Simulation summary

At the PW6B95-D3(BJ)//ωB97X-D3(BJ) (ωB97X-V for some structures) level, the reactant complex of the gas-phase oxidative addition Ru(PhEt) + SiHCl3 → RuH(SiCl3)(PhEt) (triplet; PhEt: ethylbenzene) (remark: not checked against measurements) shows a relative enthalpy at 298 K (vs. separated reactants) of -21.2 kJ mol⁻¹.

According to PBE0-D3(BJ)//ωB97X-D3(BJ), the reactant complex of the gas-phase protolysis Ta((CH3)3CN)(N(CH3)2)3 + (CH3)2NNH2 → Ta(CH3N(CH3)NH)((CH3)3CN)(N(CH3)2)2 + HN(CH3)2 (singlet) (remark: not checked against measurements) has a relative enthalpy at 298 K (vs. separated reactants) of -37.8 kJ mol⁻¹.

At the r2SCAN-D4//ωB97X-D3(BJ) level, the pre-reaction complex for the gas-phase abstraction reaction Al(CH3)3 + Br → Al(CH2)(CH3)2 + HBr (doublet) (remark: not checked against measurements) shows a relative enthalpy at 298 K (vs. separated reactants) of -156.7 kJ mol⁻¹.

According to r2SCAN-D4//ωB97X-D3(BJ), an intermediate of the gas-phase protolysis Pt(CH3)2CpCl + HCl → Pt(CH3)CpCl2 + CH4 (singlet, whose only reacting bonds are the old Pt-C and the new H-C) (remark: not checked against measurements) has a relative enthalpy at 298 K (vs. separated reactants) of 126.6 kJ mol⁻¹.

According to r2SCAN-D4//ωB97X-D3(BJ), the product complex of the gas-phase abstraction Rh(cod)Cp + F → Rh(cyclo[CH2CH2CHCHCH2CHCHCH])Cp + HF (doublet; cod: 1,5-cyclooctadiene) (remark: not checked against measurements) has a relative enthalpy at 298 K (vs. separated reactants) of -240.6 kJ mol⁻¹.

At the ωB97M-V//ωB97X-D3(BJ) level, the pre-reaction complex for the gas-phase abstraction reaction AlH(CH3)2 + Br → Al(CH3)2 + HBr (doublet) (remark: not checked against measurements) shows a relative enthalpy at 298 K (vs. separated reactants) of -117.4 kJ mol⁻¹.

At the PBE0-D3(BJ)//ωB97X-D3(BJ) level, an intermediate in the gas-phase ligand-exchange reaction NbF5 + Ga(CH3)3 → Nb(CH3)F4 + Ga(CH3)2F (singlet, with both the old and the new bonds) (remark: not checked against measurements) shows a relative enthalpy at 298 K (vs. separated reactants) of -43.7 kJ mol⁻¹.

At the PBE0-D3(BJ)//ωB97X-D3(BJ) level, the entrance-channel complex of the gas-phase Ir(OH)2F4 + H2O → Ir(OH)3F3 + HF protolysis (quartet) (remark: not checked against measurements; strong spin-orbit coupling is left out) shows a relative enthalpy at 298 K (vs. separated reactants) of -54.1 kJ mol⁻¹.

At the PBE0-D3(BJ)//ωB97X-D3(BJ) level, an intermediate of the gas-phase ligand exchange Ir(hfac)(CO)2 + BH3 → IrH(CO)2 + BH2OC(CF3)(CHC(CF3)(O)) (singlet, with both the old and the new bonds; hfac: hexafluoroacetylacetonate) (remark: not checked against measurements) shows a relative enthalpy at 298 K (vs. separated reactants) of -70.4 kJ mol⁻¹.

According to ωB97M-V//ωB97X-D3(BJ), the reactant complex of the gas-phase reaction Hf(CH3O)3Cp + SiH(OSiH3)3 → HfH(CH3O)3 + Si(OSiH3)3(cyclo[CHCHCHCHCH]) (singlet; second reactant: a molecular model of a hydride; surface modeled: silica) (remark: not checked against measurements) has a relative enthalpy at 298 K (vs. separated reactants) of -58.5 kJ mol⁻¹.

At the PBE0-D3(BJ)//ωB97X-D3(BJ) level, the reactant complex of the gas-phase oxidative addition IrH(PF3)3 + CH3CH2I → IrH(C2H5)I(PF3)3 (singlet) (remark: not checked against measurements) shows a relative enthalpy at 298 K (vs. separated reactants) of -82.9 kJ mol⁻¹.

At the r2SCAN-D4//ωB97X-D3(BJ) level, the initial complex of RhF6 with Ga(CH3)3 on the gas-phase ligand-exchange pathway to Rh(CH3)F5 + Ga(CH3)2F (quartet) (remark: not checked against measurements) shows a relative enthalpy at 298 K (vs. separated reactants) of -247.9 kJ mol⁻¹.

At the PBE0-D3(BJ)//ωB97X-D3(BJ) level, an intermediate in the gas-phase ligand-exchange reaction TaHI4 + BH3 → TaH2I3 + BH2I (singlet, with both the old and the new bonds) (remark: not checked against measurements) shows a relative enthalpy at 298 K (vs. separated reactants) of -98.9 kJ mol⁻¹.

At the ωB97M-V//ωB97X-D3(BJ) level, the gas-phase RhCl(PF3)2·N2O reactant complex for oxygen transfer giving RhOCl(PF3)2 + N2 (singlet) (remark: not checked against measurements) shows a relative enthalpy at 298 K (vs. separated reactants) of -57.7 kJ mol⁻¹.

At the ωB97M-V//ωB97X-D3(BJ) level, the entrance-channel complex of the gas-phase TaF5 + CH3CH2OH → Ta(CH3CH2O)F4 + HF protolysis (singlet) (remark: not checked against measurements) shows a relative enthalpy at 298 K (vs. separated reactants) of -113.0 kJ mol⁻¹.

At the PW6B95-D3(BJ)//ωB97X-D3(BJ) level, the initial complex of Ti(C2H5)F3 with Zn(C2H5)2 on the gas-phase ligand-exchange pathway to Ti(C2H5)2F2 + Zn(C2H5)F (singlet) (remark: not checked against measurements) shows a relative enthalpy at 298 K (vs. separated reactants) of -21.3 kJ mol⁻¹.

According to r2SCAN-D4//ωB97X-D3(BJ), an intermediate of the gas-phase ligand exchange Ta(CH3)F4 + Al(CH3)3 → Ta(CH3)2F3 + Al(CH3)2F (singlet, with both the old and the new bonds) (remark: not checked against measurements) has a relative enthalpy at 298 K (vs. separated reactants) of -87.9 kJ mol⁻¹.

According to ωB97M-V//ωB97X-D3(BJ), the pre-reaction complex for the gas-phase abstraction reaction Hf(CH3O)4 + O → Hf(CH3O)3(HCHO) + OH (triplet) (remark: not checked against measurements) has a relative enthalpy at 298 K (vs. separated reactants) of -38.6 kJ mol⁻¹.

According to r2SCAN-D4//ωB97X-D3(BJ), the reactant complex of the gas-phase reaction MoO2(acac)2 + C6H5OH → MoO(OC6H5)(acac)2(OH) (singlet; second reactant: a molecular model of a phenolic hydroxyl; surface modeled: an oxidised carbon mask, or a resist; acac: acetylacetonate) (remark: not checked against measurements) has a relative enthalpy at 298 K (vs. separated reactants) of -54.2 kJ mol⁻¹.

At the PW6B95-D3(BJ)//ωB97X-D3(BJ) level, the initial complex of AlH(CH3)2 with SiCl(CH3)3 on the gas-phase ligand-exchange pathway to AlH(CH3)Cl + Si(CH3)4 (singlet) (remark: not checked against measurements) shows a relative enthalpy at 298 K (vs. separated reactants) of -43.4 kJ mol⁻¹.

At the PW6B95-D3(BJ)//ωB97X-D3(BJ) level, the product complex of the gas-phase ligand exchange Rh(C2H4)2(acac) + Si2H6 → RhH(C2H4)2 + CH3C(O)CHC(CH3)OSiH2SiH3 (singlet; acac: acetylacetonate) (remark: not checked against measurements) shows a relative enthalpy at 298 K (vs. separated reactants) of -83.8 kJ mol⁻¹.

According to PW6B95-D3(BJ)//ωB97X-D3(BJ), an intermediate of the gas-phase ligand exchange IrHF5 + BH3 → IrH2F4 + BH2F (quartet, whose only reacting bonds are the old B-H and the new B-F) (remark: not checked against measurements; strong spin-orbit coupling is left out) has a relative enthalpy at 298 K (vs. separated reactants) of -184.0 kJ mol⁻¹.

According to PBE0-D3(BJ)//ωB97X-D3(BJ), the reactant complex of the gas-phase reaction Ru(C2H5)Cp(CO)2 + C6H5OH → Ru(OC6H5)Cp(CO)2 + C2H6 (singlet; second reactant: a molecular model of a phenolic hydroxyl; surface modeled: an oxidised carbon mask, or a resist) (remark: not checked against measurements) has a relative enthalpy at 298 K (vs. separated reactants) of -24.0 kJ mol⁻¹.

According to r2SCAN-D4//ωB97X-D3(BJ), the entrance-channel complex of the gas-phase WBr3F2 + HF → WBr2F3 + HBr protolysis (doublet) (remark: not checked against measurements; strong spin-orbit coupling is left out) has a relative enthalpy at 298 K (vs. separated reactants) of -50.2 kJ mol⁻¹.

At the PBE0-D3(BJ)//ωB97X-D3(BJ) level, the entrance-channel complex of the gas-phase IrCl3 + H2O2 → Ir(OOH)Cl2 + HCl protolysis (triplet) (remark: not checked against measurements; strong spin-orbit coupling is left out) shows a relative enthalpy at 298 K (vs. separated reactants) of -101.0 kJ mol⁻¹.

At the PBE0-D3(BJ)//ωB97X-D3(BJ) level, the reactant complex of the gas-phase oxidative addition Ir(C2H4)Cp + HBr → IrH(C2H4)CpBr (singlet) (remark: not checked against measurements) shows a relative enthalpy at 298 K (vs. separated reactants) of -63.1 kJ mol⁻¹.

At the ωB97M-V//ωB97X-D3(BJ) level, the product complex of the gas-phase oxygen transfer MoBr4 + N2O → MoOBr4 + N2 (triplet) (remark: not checked against measurements) shows a relative enthalpy at 298 K (vs. separated reactants) of -227.3 kJ mol⁻¹.

According to ωB97M-V//ωB97X-D3(BJ), the pre-reactive complex for the oxidative addition reaction Rh(CH2CHCH2)(CO) + SiH2Cl2 → Rh(CH2CHCH2)(SiH2Cl)Cl(CO) in the gas phase (singlet) (remark: not checked against measurements) has a relative enthalpy at 298 K (vs. separated reactants) of -141.3 kJ mol⁻¹.

At the ωB97M-V//ωB97X-D3(BJ) level, the entrance-channel complex of the gas-phase RhF6 + H2O2 → Rh(OOH)F5 + HF protolysis (quartet) (remark: not checked against measurements) shows a relative enthalpy at 298 K (vs. separated reactants) of -250.2 kJ mol⁻¹.

At the r2SCAN-D4//ωB97X-D3(BJ) (ωB97X-V for some structures) level, the reactant complex of the gas-phase ligand exchange WH3(O)F + AlH3 → WH4(O) + AlH2F (singlet) (remark: not checked against measurements) shows a relative enthalpy at 298 K (vs. separated reactants) of -139.4 kJ mol⁻¹.

At the ωB97M-V//ωB97X-D3(BJ) (ωB97X-V for some structures) level, the reactant complex of the gas-phase oxidative addition Ru(cymene) + CH3OH → RuH(cymene)(CH3O) (triplet; cymene: p-cymene) (remark: not checked against measurements) shows a relative enthalpy at 298 K (vs. separated reactants) of -60.4 kJ mol⁻¹.

According to PBE0-D3(BJ)//ωB97X-D3(BJ), the reactant complex of the gas-phase abstraction Ru(cod)(CO)3 + Cl → Ru(cyclo[CH2CH2CHCHCH2CHCHCH])(CO)3 + HCl (doublet; cod: 1,5-cyclooctadiene) (remark: not checked against measurements) has a relative enthalpy at 298 K (vs. separated reactants) of -166.7 kJ mol⁻¹.